Simulation summary

HSE06 gives a complex of boron replacing gallium and calcium replacing gallium in wurtzite gallium nitride (charge 0, spin 1/2, about Cs symmetry, nucleus: Ca with 4 N at 2.22 to 2.29 Å, part of the defect, 3.14 Å from the atom with the most spin) (remark: the isotropic part lacks core polarization) an isotropic ⁴³Ca hyperfine coupling a of 0.10 MHz and an anisotropic ⁴³Ca hyperfine constant b (A∥ = a + 2b) of -0.20 MHz.